| crystal | system | functional | remark | difference of the Hf 4f binding energy from that of gaseous HfF4 (the solid's counted from the Fermi level, and the gas's from the vacuum level) [eV] |
|---|---|---|---|---|
| m-HfO2(010) with TiN(001) top and bottom electrodes and 7.5 additional O atoms per nm² | Hf atom (bonded to 7 O at 2.04 to 2.38 Å; 2.1 Å from the defect's centre; 3.2 Å into the monoclinic HfO2(010) from the electrode's outer plane) at an O vacancy (2.1 Å into the monoclinic HfO2(010) from the electrode's outer plane) in a stack | PBEsol ΔSCF on r2SCAN geometries | atoms' shifts narrowly missed their lab check; one small model of the interface; includes a wider rearrangement of the stack; the oxide's binding energies are probably too high | -8.40 |